First-principles data

monoclinic gallium sesquioxide, nearest-neighbor Vac_O–Hf_Ga pair, CN(Ga site) = 6 O at 2.00 Å on average, CN(O site) = 3 Ga at 1.87 Å on average, total moment 1 μ_B in the +2 charge state and 0 μ_B in the +1 charge state, using the metastable structure of the +2 charge state
functional: DD-r2SCAN
remark: one charge is never the lowest (negative U); the pair isn't bound at some charges; such barriers missed their lab check, and real ones can be far lower
classical barrier for electron capture at charge state +2 (configuration-coordinate diagram): 0.52 eV
Marcus barrier height for electron trapping at the defect with charge +2: 0.51 eV

reaction Al(Me-amd)(CH3)2* → Al(Me-amd)(CH3)* + CH3* on Al/Cu-terminated η2-CuAl(001) (axes b < c < a), Me-amd: N,N'-dimethylacetamidinate
functional: harmonic transition-state theory on RPBE//rev-vdW-DF2
log₁₀ of the forward rate constant kf (s⁻¹) at 200 °C: 12.1
log₁₀ of the forward rate constant kf (s⁻¹) at 300 °C: 12.4
log₁₀ of the forward rate constant kf (s⁻¹) at 400 °C: 12.6
log10 of the reverse rate constant in s⁻¹ at 300 °C, per site at unit coverages: 4.2
log10 of the reactive sticking probability at 300 °C: -8.5

reaction HI* → H* + I* on Ru(0001) precovered with 1.9 (EtCp) per nm², slab area 1.59 × 10⁻¹⁴ cm² per cell
functional: harmonic transition-state theory on r2SCAN+rVV10//rev-vdW-DF2
remark: the same calculation in rev-vdW-DF2 missed its lab check on clean surfaces' barriers; any barrier to entering the layer is left out
log₁₀ of the reaction probability per gas-surface collision at 300 °C, without blocking by the layer: 0.0

HfO2 (Pca21), F on O's site next to Y on Hf's site, charge -1, spin 1/2, on the O site with 3 Hf at a mean 2.10 Å, about C1 symmetry, nucleus: F with 2 Hf at 2.16 to 2.20 Å and 1 Y at 2.36 Å, part of the defect, 2.16 Å from the atom with the most spin
functional: PBEsol on HSE06 geometries
remark: this charge is never the stable one; the electron may be partly the host's own; in a test radical the isotropic part was over 25% off the all-electron value
isotropic ¹⁹F hyperfine coupling constant: -3.47 MHz
¹⁹F axial hyperfine parameter (A∥ − a_iso)/2: 3.48 MHz

reaction Al(dmap)(CH3)2* → Al(dmap)(CH3)* + CH3* on Al-terminated Ni2Al3(10-11), dmap: 1-dimethylamino-2-propoxide
functional: rev-vdW-DF2
remark: this method puts whole depositions too far uphill
reaction energy E_rxn, non-interacting separate adsorbates: -0.75 eV

rhombohedral lanthanum aluminium oxide (R-3c), B_O
functional: DFT-r2SCAN
B–Al nearest-neighbour bond length for charge -1: 2.03 Å
B off-site displacement, q = -1: 0.04 Å
B–Al nearest-neighbour bond length for charge -2: 2.01 Å
B off-site displacement, q = -2: 0.06 Å
B–Al nearest-neighbour bond length for charge -3: 1.99 Å
B off-site displacement, q = -3: 0.01 Å

amorphous Al2O3 with 7.2 OH per nm², etch step *Al + *OH + HI(g) → *Al-I + H2O(g) (HI turning OH into H2O), 1.11 nm² cell
functional: r2SCAN+rVV10
remark: not checked against measurements; a better way to the gas may need less; a higher saddle may lie on the way; a lower path may exist; one patch of a glass that a learned potential made; other bonds change too; the saddle covers only a later part of the step; the surface is metastable, as it has a lower form
Ea,overall (largest rise from any state to a later one, incl. desorption): 0.66 eV

interstitial H in amorphous In-Mg-O with an In/Mg atomic ratio of 5/1, number of atoms: 145, sample index: 6, Fermi level: CBM, reference: ½H2
functional: DFT-r2SCAN
remark: a learned potential made the glass; the activation energy is too high, to judge by measurements on In-Ga-Zn oxides
sum of the lowest formation energy and the long-range migration barrier, charge +1: -0.22 eV

SiHCl3 + SiF4 → SiCl3F + SiHF3 ligand-exchange transition state in the gas phase, reaction path with spin multiplicity 1
functional: ωB97X-D3(BJ)
length of the breaking Si–H bond: 1.66 Å
Mayer bond index of the breaking Si···H bond: 0.47
length of the breaking Si–F bond: 1.83 Å
Mayer bond index of the breaking Si···F bond: 0.60
r(Si–F) for the bond being formed: 1.83 Å
Mayer bond order of the developing silicon–fluorine bond: 0.60

interstitial O near the interface of amorphous SiO2 on amorphous InGaZnO4, 1.2 Å into the amorphous InGaZnO4 from interface 1, bonded to 1 In + 1 O at charge +2, bonded to 2 Ga + 1 In at charge -2
functional: DFT-HSE06
remark: one site in one model; includes a wider rearrangement of the stack; not converged with the cell's size; this method missed its lab check
E(+2/+1) − EV, with EV of amorphous InGaZnO4: 1.11 eV
(+2/+1) charge transition level below the CBM of amorphous InGaZnO4: 1.51 eV
E(+2/+1) − EV, with EV of amorphous SiO2: 1.49 eV
(+2/+1) charge transition level below the CBM of amorphous SiO2: 5.98 eV

HCOOH* → HCOO* + H* on Cp-precovered Ir(211) (1.6 Cp/nm²), slab area 1.82 × 10⁻¹⁴ cm² per cell
functional: r2SCAN+rVV10//rev-vdW-DF2
remark: the same calculation in rev-vdW-DF2 missed its lab check on clean surfaces' barriers
activation energy (Ea) relative to the adsorbed reactant state: 0.17 eV
reverse reaction barrier with respect to separately adsorbed products: 1.55 eV

2H-MoS2 (P63/mmc) with Cl on 1.56% of the S sites (5.8×10²⁰ cm⁻³), bulk layered crystal, periodic array of neutral dopants, at the undoped r2SCAN+rVV10 lattice, site symmetry m, no spin-orbit coupling
functional: LAK on r2SCAN+rVV10 geometries
remark: not checked against measurements; another form is close in energy, and other methods may prefer it; other states lie between the host-like edges
calculated dopant-induced band-gap change ΔEg between host-derived band edges: -0.006 eV

the reaction Co(tmeda)Cl2* → Co(tmeda)Cl* + Cl* on Co/Si-terminated CoSi(100) precovered with 3.8 I per nm², 1.56 nm² cell, tmeda: tetramethylethylenediamine
functional: harmonic transition-state theory on RPBE//rev-vdW-DF2
remark: the search may have missed a lower arrangement of the layer; may be too fast, as any rise to the separated fragments isn't counted
log₁₀ of the forward rate constant kf (s⁻¹) at 200 °C: 6.0
log₁₀ of the forward rate constant kf (s⁻¹) at 300 °C: 7.1
log₁₀ of the forward rate constant kf (s⁻¹) at 400 °C: 7.9

antipolar orthorhombic (Pbca) Hf0.5Zr0.5O2 with uncompensated vacancies on 3.12% of the O sites, clamped to the polar phase's (001) plane at -2% biaxial strain, in its own lowest orientation, one quasi-random Hf16Zr16O62 cell
functional: r2SCAN+rVV10
effective number of nearest neighbors of Hf: 6.8
mean bond length around Hf: 2.135 Å
effective number of nearest neighbors of Zr: 6.4
mean bond length around Zr: 2.144 Å
effective number of nearest neighbors of O: 3.4
mean bond length around O: 2.137 Å

reaction of Mo(C6H6)2 gas with 8 O3 gas to form solid molybdenum, 12 CO2(g) and 6 H2(g)
functional: r2SCAN+rVV10//rev-vdW-DF2
remark: this method missed its lab check, putting depositions too far uphill
reaction energy without zero-point or thermal corrections: -62.16 eV
thermodynamic driving force as ΔG of reaction at 200 °C, each gas at 1 bar: -68.34 eV
thermodynamic driving force as ΔG of reaction at 300 °C, each gas at 1 bar: -69.50 eV
thermodynamic driving force as ΔG of reaction at 400 °C, each gas at 1 bar: -70.66 eV

amorphous In-Ga-Zn-O (In:Ga:Zn = 2:1:1), O atom (bonded to 3 In and 1 Zn; 3.34 Å from the defect) at interstitial H (charge +1; as a hydroxyl; nearest metals Zn at 2.5 Å, In at 2.5 Å, Ga at 2.7 Å, In at 2.7 Å and In at 2.9 Å)
functional: HSE06 on r2SCAN geometries
remark: such values missed their lab check; a learned potential made the glass; includes a lasting rearrangement of the glass
C_Q(¹⁷O): 3.57 MHz

Si(100)-(2×1) slab with one OH at the same end of every dimer in a row and one H at the opposite end, O atom (in a molecule with no bond to the surface; bonded to C and Si; accepting 2 H bonds from O) of intact adsorbed SiMe3(OEt), adsorbate coverage of 0.85 per nm²
functional: r2SCAN+rVV10
remark: the surface is metastable, as it has a lower form
bond length d(O-C): 1.44 Å
bond length d(O-Si): 1.69 Å
min. accepted H-bond length (H···A, donor O): 1.76 Å
height above the topmost non-hydrogen atom of the adsorbate-free surface: 1.8 Å

single osmium adatom supported on monolayer PtSe2 in the 1T phase
functional: r2SCAN+rVV10
remark: this method missed its lab check on metal adatoms; functionals disagree on its spin; one such structure, met by chance
adsorption energy from the free atom, once it has entered or rearranged the surface: -5.377 eV

bixbyite diindium trioxide, nearest-neighbor Zr_In–N_O pair, lowest-energy configuration for each charge state
functional: DD-r2SCAN
remark: the pair may not be bound; not checked against measurements
Ω_rel for q = +2 with EF at the valence-band maximum: 4.4 Å3
ΔV_rel (q = +2, EF = EC): 15.8 Å3
(dE_f/dε_∥)_min over orientations, (001) biaxial strain, tension positive, q = +2, EF = E_VBM: -115 meV/%
max. slope of formation energy vs. (001) biaxial tensile strain across orientational variants of the defect, q = +2, EF = VBM: 37 meV/%
dE_f/dε for uniaxial stress ∥ [110] (ε > 0 in tension, q = +2, EF = E_VBM, min. over orientations): -50 meV/%
max ∂E_form/∂ε for [110] uniaxial stress, tension positive, maximum taken over orientations, charge state q = +2, εF = VBM: 39 meV/%

Si2CN4 (silicon carbodiimide nitride) (Aea2), Pb_C
functional: DD-RSH-CAM
remark: spin-orbit coupling matters here, and is left out; a charge may not be stable; the carriers may be the host's own
E(−2/−3) - E_VBM: 6.79 eV
E_CBM - E(−2/−3): 0.67 eV

c-boron nitride, Co_B, charge 0, spin 1, about Cs symmetry, nucleus: N with 3 B at 1.51 to 1.55 Å and 1 Co at 1.78 Å, 1.78 Å from the atom with the most spin, mean of 2 alike
functional: r2SCAN on HSE06 geometries
remark: in a test radical the isotropic part was over 25% off the all-electron value
isotropic ¹⁴N hfcc: 3.83 MHz
nitrogen-14 anisotropic hyperfine parameter (A∥ − a)/2: 2.52 MHz

As vacancy near the heterointerface of Al0.25Ga0.75As grown pseudomorphically on GaAs(001), GaAs side of interface 1, depth 3.5 Å, 4 Ga first neighbours
functional: DFT-HSE06
remark: one site in one model; a metastable level; this method missed its lab check
vertical charge transition level above the GaAs VBM (charge +3 → +2): 0.42 eV
E_relax after vertical transition (+3 → +2): 0.33 eV
mass-weighted displacement ΔQ between charge states +3 and +2: 5.2 amu^½ Å

Cl monomer on bare InP(110)
functional: transition-state theory on PBEsol with r2SCAN+rVV10's prefactor
remark: the same calculation in r2SCAN+rVV10 missed its lab check on barriers
jump rate per path along the easiest diffusion direction at 25 °C: 3.2e+07 s⁻¹
jump rate per path along the easiest diffusion direction at 100 °C: 2.8e+08 s⁻¹
jump rate per path along the easiest diffusion direction at 250 °C: 3.5e+09 s⁻¹
jump rate per path along the easiest diffusion direction at 400 °C: 1.4e+10 s⁻¹

hydroxylated (101) face of α-cristobalite SiO2 with 4.9 OH nm⁻² present as single silanols, band of the symmetric C-H stretch of CH3 bonded to C (6 modes per cell) at the reacting site after the step O-H* + Hf(NEt2)4 → O-Hf(NEt2)3* + HNEt2, computational cell 1.6 nm² in area
functional: DFT-PBEsol
remark: not checked against measurements; the product may have lower forms
surface-normal component of the infrared intensity per cell: 30 km/mol